antiparallel bilayer of H-WTe2 in AbA BaB stacking, bottom-up stacking notation, uppercase anions by optB86b-vdW (remark: not checked against measurements) => interlayer shear phonon frequency with the layers treated as rigid 16.3 1/cm, interlayer breathing mode of rigid layers 23.7 1/cm
a bilayer of H-MoSTe (S-Mo-Te from the bottom) on H-MoSTe (Te-Mo-S from the bottom) in AbA BaB stacking, sites lettered from the bottom, anions in capitals by rev-vdW-DF2 (remark: not checked against measurements) => interlayer shear phonon frequency with the layers treated as rigid 15.0 1/cm, interlayer breathing mode of rigid layers 32.5 1/cm
bilayer of HfSSe (S-Hf-Se from the bottom) on HfSSe (Se-Hf-S from the bottom) in AcB AcB stacking, bottom-up stacking notation, uppercase anions by optB86b-vdW (remark: not checked against measurements) => interlayer shear phonon frequency with the layers treated as rigid 15.1 1/cm, interlayer breathing mode of rigid layers 29.8 1/cm
a parallel bilayer of GeI2 in AbC BcA stacking, sites lettered from the bottom, anions in capitals by rev-vdW-DF2 (remark: not checked against measurements) => interlayer shear phonon frequency with the layers treated as rigid 11.5 1/cm, interlayer breathing mode of rigid layers 24.6 1/cm